Calculations on the second intermediate in the aqueous cleavage of the Si-Ge bond of Si(GeH3)(OH)2-GeH3 (a cluster model of SiGe) by HF with H3O⁺ (3 further explicit waters, etchant at 1 mol/L, its parts already together, associative path; at this point: with the bond broken and a new group on the center) with ωB97M-V/SMD//B3LYP-D4 yield an intrinsic atomic orbital charge on the central Si of 1.60 e, an intrinsic atomic orbital charge on the leaving Ge of -0.30 e and a Si-F Wiberg bond order (new bond) of 0.62.
With ωB97M-V/SMD//B3LYP-D4, we obtain for the third intermediate in the aqueous cleavage of the Si-Si bond of SiH(OSiH3)2-SiH3 (a cluster model of silicon's native oxide) by F⁻ (3 further explicit waters, etchant at 1 mol/L, associative path; at this point: with the bond broken and a new group on the center) an intrinsic atomic orbital charge on the central Si of 1.68 e, an intrinsic atomic orbital charge on the leaving Si of -0.29 e and a Si-F Wiberg bond order (new bond) of 0.53.
With ωB97M-V/SMD//B3LYP-D4, we obtain for the second intermediate in the aqueous cleavage of the Si-Si bond of Si(OH)-Si under the dimer of a nine-atom cage cut from Si(100) and capped with H (a cluster model of silicon) by HF2⁻ (3 further explicit waters, etchant at 1 mol/L, associative path; at this point: with the bond broken and a new group on the center) an intrinsic atomic orbital charge on the central Si of 1.16 e, an intrinsic atomic orbital charge on the leaving Si of -0.30 e and a Si-F Wiberg bond order (new bond) of 0.61.
Calculations on the second intermediate in the aqueous cleavage of the Si-Si bond of SiH2(SiH3)-SiH3 (a cluster model of silicon) by OH⁻ with N(CH3)4⁺ (3 further explicit waters, etchant at 1 mol/L, its parts already together, associative path; at this point: with the bond broken and a new group on the center) with ωB97M-V/SMD//B3LYP-D4 yield an intrinsic atomic orbital charge on the central Si of 0.82 e, an intrinsic atomic orbital charge on the leaving Si of -0.22 e and a Si-O Wiberg bond order (new bond) of 0.75.